First-principles data

underdense amorphous InGaZnO₄ of density 5.24 g/cm³, Zn atom (bonded to 4 O at 1.86 to 2.38 Å), sample 3, generated by quenching, no defect introduced
functional: r²SCAN with semicore states
remark: such values missed their lab check; a learned potential made the glass
⁶⁷Zn quadrupole coupling constant (C_Q): 43.5 MHz